{"compound": "NbPtGe(112̄0)", "space_group": "P6̄m2", "system": "12.9 Å slab", "method": "DFT (r2SCAN)", "mean NN distance [Å]": 2.572, "vertical distance between the film's topmost and bottommost nuclei [Å]": 11.15, "shortest interatomic distance d_min [Å]": 2.430}
{"compound": "Hf₄GaSnN₂(112̄0)", "space_group": "P6̄m2", "system": "4.8 Å slab", "method": "HSE12s", "DOS within ~0.2 eV of E_F [states/eV per atom]": 0.458}
{"compound": "In₃NAsSb", "space_group": "Cm", "method": "DFT (r2SCAN)", "lattice parameter a [Å]": 13.85, "length of lattice vector b [Å]": 4.123, "unit-cell edge length c [Å]": 5.837, "theoretical density [g/cm3]": 6.090, "mean NN distance [Å]": 2.372, "conventional unit-cell parameter β [°]": 114.7}
{"compound": "Zr₄BTe₄(010)", "space_group": "C2/m", "system": "5.6 Å slab", "method": "hybrid DFT (HSE06)", "DOS within ~0.2 eV of E_F [states/eV per atom]": 0.272}